Simulation summary

Y8BiSb3S6 [P-6m2, no. 187] / r2SCAN (remark: doubtful: it includes the strain energy of another functional's geometry) / formation energy from the elements: -1.76 eV per atom
Si6Ge5Sn [P3m1, no. 156], P(Si) defect (site 4 of 6), 1 of 18 replaced / PBEsol / ΔE_sub: -0.10 eV
Sc2TeSe [P3m1, no. 156], S(Te) defect (site 2 of 3), 1 of 9 replaced / LDA / average DOS within approximately ±0.4 eV of the Fermi level: 0.564 states/eV per atom
HfZr3N4 [Pm-3m, no. 221] / PBE / average DOS within approximately ±0.4 eV of the Fermi level: 0.317 states/eV per atom
In3GaAlP5 [Imm2, no. 44], (010) surface, 4.0 Å slab / r2SCAN / ionisation energy: 5.59 eV
TiNbO4 [Cmmm, no. 65], (010) surface, 13.4 Å slab / r2SCAN / average DOS within approximately ±0.2 eV of the Fermi level: 0.556 states/eV per atom
BiInS3 [Cm, no. 8] / PBE+D3(BJ) / formation energy from the elements: -0.48 eV per atom
CrNb2CN2 [Imm2, no. 44], (010) surface, 6.5 Å slab / LDA / magnetization M: 0.38 μB/atom